formula  symmetry  case  method  remark  result  lab value
ZrNbP  Pnma  -  r²SCAN  -  bulk modulus 180 GPa  -
Zr3WN6  Iba2  -  r2SCANh  -  calculated minimum direct energy gap 2.47 eV; calculated band gap including spin-orbit coupling 2.43 eV; calculated density 7.12 g/cm3; energy relative to the most stable decomposition products 24 meV atom⁻¹  -
BiGa$_{15}$N$_{16}$(411) surface  Im$\bar{3}$m  -  r²SCAN  perhaps lowered by a distortion  γ$_{surf}$ 0.87 J/m^2  -
Ni$_{2}$Be  I4/mmm  -  r²SCAN  -  bulk modulus 205 GPa  -
Zn$_{4}$V$_{2}$O$_{9}$  P2$_{1}$  element: O  r²SCAN  -  average O 1s screening shift 1.25 eV  -
alpha-P4S3  Pnma  -  r2SCAN+rVV10  -  calculated minimum direct energy gap 2.69 eV  -
B1 strontium telluride  -  -  r2SCAN+rVV10  -  calculated density 4.81 g/cm3; energy relative to the most stable decomposition products -337 meV atom⁻¹; E$_{coh}$ 4.25 eV/atom  density 4.83 g/cm³ (rock-salt), cohesive energy 165 kcal/mol, or 3.58 eV per atom
Pb$_{7}$CuGa$_{16}$Te$_{16}$Se$_{16}$  C2  -  GGA-PBEsol  -  volume per atom 28.2 Å³/atom  -